Computed values

r2SCAN run on Rb2KBi3O9 (rubidium potassium bismuth oxide) (P4/mmm) finished: density = 7.21 g cm⁻³, formation energy with respect to competing phases = 81 meV atom⁻¹, cohesive energy = 3.51 eV per atom, total density of states (TDOS) at EF = 0.43 per eV per atom
r2SCAN+D4 run on Ga4V2O11 (R32) finished: density = 4.76 g cm⁻³
r2SCAN run on Pb2Bi2O7 (lead bismuth oxide) (Ima2) finished: density = 9.06 g cm⁻³, formation energy with respect to competing phases = 65 meV atom⁻¹, cohesive energy = 3.80 eV per atom
r2SCAN run on Fe4CoPd intermetallic (P3m1) finished: density = 8.67 g cm⁻³, formation energy with respect to competing phases = 80 meV atom⁻¹, cohesive energy = 4.63 eV per atom, total density of states (TDOS) at EF = 0.86 per eV per atom
r2SCAN+D4 run on PtGa2V2Te7 (P3m1) finished: density = 6.81 g cm⁻³, formation energy with respect to competing phases = 60 meV atom⁻¹, total density of states (TDOS) at EF = 0.34 per eV per atom
r2SCAN+U run on UWO6 (uranium tungsten oxide) (P2_1/c) finished: density = 6.50 g cm⁻³, formation energy with respect to competing phases = 14 meV atom⁻¹
r2SCAN run on TaO2 (tantalum oxide) (Pca2_1), non-spin-polarized finished: density = 11.35 g cm⁻³, cohesive energy = 7.24 eV per atom, total density of states (TDOS) at EF = 0.453 per eV per atom; vs experimental value: TaO2 (tetragonal, P42/mnm): density = 10 g/cm³ (298 K)
PBEsol run on Ag3Hg2In intermetallic (P2/c) finished: density = 12.28 g cm⁻³, formation energy with respect to competing phases = 30 meV atom⁻¹, total density of states (TDOS) at EF = 0.28 per eV per atom